Task: estimate the a fit to the RPA's screening (on r2SCAN's bands) result for Mg₂ScSbO₆ (space group R3, rhombohedral).
Answer: screening wave vector 1.45 Å⁻¹

Task: estimate the DFT-r2SCAN result for the (110) Heusler Fe₂CrAl surface.
Answer: DFT-r2SCAN adsorption energy of atomic oxygen -1.49 eV, DFT-r2SCAN adsorption energy of atomic nitrogen -1.85 eV and r2SCAN adsorption energy of N relative to that of O -0.354 eV

Task: estimate the r2SCAN+rVV10 result for TiTaSe₄ (space group P2/m, monoclinic).
Answer: crystal density 6.80 g/cm³, E_compound − E_competing phases 2 meV atom⁻¹, cohesive energy Ec 5.10 eV/atom and density of states at the Fermi level 0.38 per eV per atom

Q: What does DFT-r2SCAN give for the (010) Ba₃Lu₂O₆ surface (space group Cmce, orthorhombic)?
A: The surface formation energy is 0.67 J m⁻².